Simulation summary

- monoclinic ordered Cd0.2Mg0.2Zn0.6S0.4Te0.6 [Cm]: r2SCAN+rVV10 mixing enthalpy with respect to Cm CdZn4S2Te3 and Cm CdMg4S2Te3 -25.86 meV/atom